First-principles data

A nearest-neighbor Si_Hf–Al_Si pair in hafnon (HfSiO4) (defect charge 0, electron spin 1/2, point symmetry ~C1) was studied in DD-PBE0 on HSE06 geometries (remark: a lower, rearranged state exists), where its net spin on all the Al atoms equals 0.00 electrons, its net spin on all the Hf atoms equals 0.00 electrons, its net spin on all the O atoms equals 1.02 electrons and its net spin on all the Si atoms equals -0.01 electrons.
Within PBEsol on HSE06 geometries, a nearest-neighbor Sc_Al–Mg_Al pair in aluminum nitride AlN (Q = 0, S = 1/2, point group ~Cs) is found to have a net spin on all the Al atoms of 0.01 electrons, a net spin on all the Mg atoms of 0.02 electrons, a net spin on all the N atoms of 0.96 electrons and a net spin on all the Sc atoms of 0.01 electrons.
A nearest-neighbor Va_O–Hf_Al pair in alpha-Al2O3 (No. 167) (-1 charge state, S = 1, near-C1 symmetry) was studied in r2SCAN on HSE06 geometries (remark: the ground state is unsure), where its net spin on all the Al atoms equals 0.52 electrons, its net spin on all the Hf atoms equals 0.97 electrons and its net spin on all the O atoms equals 0.51 electrons.
A nearest-neighbor F_O–Al_Si pair in orthorhombic Si2N2O (No. 36) (defect charge -1, electron spin 1/2, point symmetry ~C1) was studied in HSE06 hybrid DFT (remark: this charge is never the stable one), where its net spin on all the Al atoms equals 0.12 electrons, its net spin on all the F atoms equals 0.15 electrons, its net spin on all the N atoms equals 0.21 electrons, its net spin on all the O atoms equals 0.03 electrons and its net spin on all the Si atoms equals 0.48 electrons.
A nearest-neighbor La_Zr–Al_Zr pair in monoclinic ZrO2 (defect charge -1, electron spin 1/2, point symmetry ~C1) was studied in r2SCAN on HSE06 geometries (remark: this charge is never the stable one), where its net spin on all the Al atoms equals 0.00 electrons, its net spin on all the La atoms equals 0.01 electrons, its net spin on all the O atoms equals 1.01 electrons and its net spin on all the Zr atoms equals -0.03 electrons.
Al on Hf's site next to W on Hf's site in HfZrO4 (Pc) (polar orthorhombic phase, Hf and Zr in alternate (001) planes, charge 0, spin 1/2, about C1 symmetry) was studied in HSE06 hybrid DFT, where its net spin on all the Al atoms equals 0.00 electrons, its net spin on all the Hf atoms equals 0.01 electrons, its net spin on all the O atoms equals 0.21 electrons, its net spin on all the W atoms equals 0.76 electrons and its net spin on all the Zr atoms equals 0.03 electrons.
Within PBEsol on HSE06 geometries, a nearest-neighbor Nb_Hf–Al_Hf pair in baddeleyite-type HfO2 (defect charge -1, electron spin 1/2, point symmetry ~C1) is found to have a net spin on all the Al atoms of 0.00 electrons, a net spin on all the Hf atoms of 0.10 electrons, a net spin on all the Nb atoms of 0.67 electrons and a net spin on all the O atoms of 0.24 electrons.
Within r2SCAN on HSE06 geometries, a nearest-neighbor H_i–Al_Ti pair in anatase TiO2 (No. 141) (Q = +1, S = 1/2, point group ~Cs) (remark: a lower, rearranged state exists) is found to have a net spin on all the Al atoms of -0.01 electrons, a net spin on all the H atoms of 0.00 electrons, a net spin on all the O atoms of 1.05 electrons and a net spin on all the Ti atoms of -0.05 electrons.
Al on Si's site next to F on O's site in ZrSiO4 (I41/amd) (charge -1, spin 1/2, about Cs symmetry) was studied in HSE06 hybrid DFT, where its net spin on all the Al atoms equals 0.00 electrons, its net spin on all the F atoms equals 0.04 electrons, its net spin on all the O atoms equals 0.18 electrons, its net spin on all the Si atoms equals 0.02 electrons and its net spin on all the Zr atoms equals 0.76 electrons.
A nearest-neighbor H_i–Al_Ge pair in alpha-quartz GeO2 (No. 152) (defect charge +1, electron spin 1/2, point symmetry ~C1) was studied in PBEsol on HSE06 geometries (remark: HSE06, which gave the structure, may spread the hole too far), where its net spin on all the Al atoms equals -0.01 electrons, its net spin on all the Ge atoms equals -0.01 electrons, its net spin on all the H atoms equals 0.00 electrons and its net spin on all the O atoms equals 1.02 electrons.